| crystal | case | method | remark | result |
|---|---|---|---|---|
| gas-phase abstraction Pt(CH3)2(cod) + O → Pt(cyclo[CH2CH2CHCHCH2CHCHCH])(CH3)2 + OH | cod: 1,5-cyclooctadiene | ωB97X-D3(BJ) | - | activation entropy at 298 K and 1 bar (from separated reactants, triplet path) -124.3 J/(mol K); zero-point contribution to the activation enthalpy (from separated reactants, triplet path) -10.3 kJ/mol |
| gas-phase protolysis Mo(N(CH3)2)4 + CH3CH(CH3)OH → Mo(CH3CH(CH3)O)(N(CH3)2)3 + HN(CH3)2 | - | ωB97X-D3(BJ) | - | activation entropy at 298 K and 1 bar (from separated reactants, singlet path) -196.3 J/(mol K); zero-point contribution to the activation enthalpy (from separated reactants, singlet path) -0.5 kJ/mol |
| gas-phase reaction BH2N(C(CH3)(NCH(CH3)2))(CH(CH3)2) → CH3CH(CH3)NC(CH3)NC(CH3)CH3 + BH3 | - | PBE0-D3(BJ) | the same calculation in ωB97M-V missed its lab check on main-group barriers; the saddle lies below the separated products | activation entropy at 298 K and 1 bar (one step) -30 J/(mol K) |
| SiF(CH3)3 + Al(CH3)3 → Si(CH3)4 + Al(CH3)2F (gas-phase ligand exchange) | - | ωB97X-D3(BJ) | - | activation entropy at 298 K and 1 bar (from separated reactants, singlet path) -181.0 J/(mol K); zero-point contribution to the activation enthalpy (from separated reactants, singlet path) 9.5 kJ/mol |
| Sn(CH3)4 + AlCl3 → Sn(CH3)3Cl + Al(CH3)Cl2 (gas-phase ligand exchange) | - | ωB97X-D3(BJ) | - | activation entropy at 298 K and 1 bar (from separated reactants, singlet path) -170.8 J/(mol K); zero-point contribution to the activation enthalpy (from separated reactants, singlet path) 5.0 kJ/mol |
| vapor-phase oxidative addition (OA) step PtCl2(CO)2 + HBr → PtHBrCl2(CO)2 | - | ωB97X-D3(BJ) | - | activation entropy at 298 K and 1 bar (from separated reactants, singlet path) -137.3 J/(mol K); zero-point contribution to the activation enthalpy (from separated reactants, singlet path) -0.5 kJ/mol |
| Rh(CH2CHCH2)3 + Zn(C2H5)2 → Rh(CH2CHCH2)2(C2H5) + Zn(CH2CHCH2)(C2H5) (gas-phase ligand exchange) | - | ωB97X-D3(BJ) | - | activation entropy at 298 K and 1 bar (from separated reactants, singlet path) -204.4 J/(mol K); zero-point contribution to the activation enthalpy (from separated reactants, singlet path) 6.2 kJ/mol |
| the gas-phase ligand exchange SiH2Br2 + AlH3 → SiH3Br + AlH2Br | - | ωB97X-D3(BJ) | - | activation entropy at 298 K and 1 bar (from separated reactants, singlet path) -145.5 J/(mol K); zero-point contribution to the activation enthalpy (from separated reactants, singlet path) 11.1 kJ/mol |